We ran GLLB-SC on ordered Hg0.25Zn0.75S0.5Se0.5 (Amm2) (+2% biaxial strain in the (010) plane) and found that its mean electron mass is 0.11 electron masses. We ran LDA on nitratine (NaNO3) (R-3c) (at 6 GPa) and found that its mean electron mass is 2.70 electron masses. We ran r2SCAN on ordered Ge1.5Si1.5N4 (Cc) and found that its mean electron mass is 0.38 electron masses. When Na6ZnS4 (P63mc) is calculated with r2SCAN, the mean electron mass is 0.30 electron masses.